DFT results

1. Ga$_2$In$_3$Sc$_3$N$_8$ in P2/m, neutral vacancy on the indium sublattice (V$_{\mathrm{In}}$) (site 2 of 2), 32-atom host supercell, chemical potentials taken from the elemental phases: DFT (PBEsol) (remark: doubtful) formation enthalpy 3.63 eV
2. Bi$_2$AsSe in R$\bar{3}$m, neutral vacancy on the bismuth sublattice (V$_{\mathrm{Bi}}$), 28-atom host supercell, chemical potentials taken from the elemental phases: LAK (remark: doubtful: it includes the strain energy of another functional's geometry) formation enthalpy -1.53 eV
3. MgYIr4 in F-43m, neutral Y-on-Ir antisite, 24-atom cell, from the pure elements: DFT (r2SCAN) formation enthalpy 1.15 eV
4. fluorite-type PuH$_2$, neutral carbon interstitial (C$_{\mathrm{i}}$), supercell size: 24 atoms, chemical potential limit: H-rich: DFT (r2SCAN) (remark: not the ground state) formation enthalpy 0.91 eV
5. CrSc$_2$SbO$_8$ in Cmmm, neutral vacancy on the scandium sublattice (V$_{\mathrm{Sc}}$), 24-atom host supercell, chemical potentials taken from the elemental phases: DFT (r2SCAN) (remark: doubtful) formation enthalpy 13.84 eV
6. Nb2VWC3 in R3m, neutral C vacancy (site 3 of 3), 28-atom cell, from the pure elements: N12 (remark: doubtful: it includes the strain energy of another functional's geometry) formation enthalpy 2.69 eV
7. InB$_5$P$_3$As$_3$ in Cm, neutral vacancy on the arsenic sublattice (V$_{\mathrm{As}}$) (next to 4 B), 36-atom host supercell, chemical potentials taken from the elemental phases: DFT-LDA (remark: doubtful: it includes the strain energy of another functional's geometry) formation enthalpy 4.27 eV
8. In$_6$PAs$_2$Sb$_3$ in Cm, neutral vacancy on the indium sublattice (V$_{\mathrm{In}}$) (site 4 of 6), 24-atom host supercell, chemical potentials taken from the elemental phases: DFT (r2SCAN) (remark: doubtful) formation enthalpy 3.35 eV
9. Al$_7$P$_3$As$_4$ in P1, neutral arsenic-on-phosphorus antisite (As$_{\mathrm{P}}$) (site 3 of 3), 28-atom host supercell, chemical potentials taken from the elemental phases: SevenNet-0 (machine-learned potential) formation enthalpy 0.32 eV
10. Al$_2$Ga$_3$BAs$_6$ in P3m1, neutral aluminum-on-gallium antisite (Al$_{\mathrm{Ga}}$) (site 3 of 3), 48-atom host supercell, chemical potentials taken from the elemental phases: DFT (r2SCAN) formation enthalpy -0.33 eV
11. In$_3$NiRh$_2$Mg$_3$ in P$\bar{6}$2m, neutral indium-on-magnesium antisite (In$_{\mathrm{Mg}}$), 27-atom host supercell, chemical potentials taken from the elemental phases: hybrid DFT (HSE06) (remark: doubtful: it includes the strain energy of another functional's geometry) formation enthalpy 0.24 eV
12. Ge$_2$Si in C222$_1$, neutral germanium-on-silicon antisite (Ge$_{\mathrm{Si}}$), supercell size: 24 atoms, chemical potential limit: Ge-rich: hybrid DFT (HSE06) (remark: doubtful: it includes the strain energy of another functional's geometry) formation enthalpy 0.51 eV
13. Ti$_2$Ba$_3$S$_7$ in I4/mmm, neutral vacancy on the titanium sublattice (V$_{\mathrm{Ti}}$), 24-atom host supercell, chemical potentials taken from the elemental phases: WC (remark: doubtful: it includes the strain energy of another functional's geometry) formation enthalpy 7.27 eV
14. ZnRh$_3$La$_2$Ge$_4$ in P$\bar{4}$m2, neutral vacancy on the germanium sublattice (V$_{\mathrm{Ge}}$) (site 3 of 3), 30-atom host supercell, chemical potentials taken from the elemental phases: BEEF-vdW (remark: doubtful: it includes the strain energy of another functional's geometry) formation enthalpy 1.38 eV
15. CaYNi2As2 in P-3m1, neutral As vacancy, 24-atom cell, from the pure elements: WC (remark: doubtful: it includes the strain energy of another functional's geometry) formation enthalpy 4.27 eV
16. Y3AgIn5 in P31m, neutral In-on-Y antisite, 27-atom cell, from the pure elements: DFT (r2SCAN) formation enthalpy 2.12 eV
17. AlGa$_5$As$_3$Sb$_3$ in Pm, neutral aluminum-on-gallium antisite (Al$_{\mathrm{Ga}}$) (site 5 of 5), 24-atom host supercell, chemical potentials taken from the elemental phases: MACE-MPA-0 (machine-learned potential) formation enthalpy -0.13 eV
18. Sc$_4$PS$_4$ in I4/m, neutral vacancy on the scandium sublattice (V$_{\mathrm{Sc}}$), 36-atom host supercell, chemical potentials taken from the elemental phases: DFT (r2SCAN) formation enthalpy 3.65 eV
19. Nb$_2$Ta$_4$C$_3$ in P31m, neutral vacancy on the niobium sublattice (V$_{\mathrm{Nb}}$), 27-atom host supercell, chemical potentials taken from the elemental phases: DFT (PBEsol) formation enthalpy 5.17 eV
20. NbTa$_5$C$_6$ in P$\bar{3}$m1, neutral tantalum-on-niobium antisite (Ta$_{\mathrm{Nb}}$), 48-atom host supercell, chemical potentials taken from the elemental phases: DFT (r2SCAN) formation enthalpy -0.08 eV
21. CuAg$_6$ in R$\bar{3}$m, neutral vacancy on the silver sublattice (V$_{\mathrm{Ag}}$) (site 3 of 3), supercell size: 28 atoms, chemical potential limit: Ag-rich: DFT (r2SCAN) formation enthalpy 0.76 eV
22. Au$_3$PdMn$_2$ in Cmmm, neutral vacancy on the gold sublattice (V$_{\mathrm{Au}}$) (next to 4 Au, 6 Mn and 2 Pd), 36-atom host supercell, chemical potentials taken from the elemental phases: DFT (r2SCAN) formation enthalpy 1.25 eV
23. AgCu3Al2 in P3m1, neutral Ag vacancy, 54-atom cell, from the pure elements: DFT-LDA (remark: doubtful: it includes the strain energy of another functional's geometry) formation enthalpy 1.08 eV
24. BaCuCrAs2 in I-4m2, neutral Cr-on-As antisite, 25-atom cell, from the pure elements: PET-OMat-S (machine-learned potential) formation enthalpy 3.69 eV
25. InSb2Se, neutral In vacancy in a sheet, 36-atom cell, from the pure elements: hybrid DFT (HSE06) (remark: doubtful: it includes the strain energy of another functional's geometry) formation enthalpy 1.40 eV
26. Sn$_2$Ni$_3$Zr$_2$ in R3m, neutral vacancy on the zirconium sublattice (V$_{\mathrm{Zr}}$) (11-fold site), 28-atom host supercell, chemical potentials taken from the elemental phases: DFT (PBEsol) formation enthalpy 2.83 eV
27. RuIr3 in P4/mmm, neutral Ru vacancy, 32-atom cell, Ir-rich: DFT-LDA (remark: doubtful: it includes the strain energy of another functional's geometry) formation enthalpy 3.28 eV
28. CdZn3S3Se in P3m1, neutral Zn vacancy (next to 4 S), 32-atom cell, from the pure elements: TM (remark: doubtful: it includes the strain energy of another functional's geometry) formation enthalpy 3.60 eV
29. WAs2 in C2/m, neutral K interstitial, 36-atom cell, As-rich: r2SCAN+rVV10 formation enthalpy 7.97 eV
30. Ca2Ga2Al5 in P4/mmm, neutral Al vacancy (12-fold site), 36-atom cell, from the pure elements: PET-MAD-S 1.6 (machine-learned potential) formation enthalpy 0.39 eV
31. MnGeCl$_4$ in C2/m, neutral chlorine-on-germanium antisite (Cl$_{\mathrm{Ge}}$), 36-atom host supercell, chemical potentials taken from the elemental phases: rVV10 (remark: doubtful: the cell isn't fully relaxed) formation enthalpy 2.97 eV
32. CoS2O6F2 in P-3, neutral F vacancy, 33-atom cell, from the pure elements: rMS-RPBEl (remark: doubtful: it includes the strain energy of another functional's geometry) formation enthalpy 3.26 eV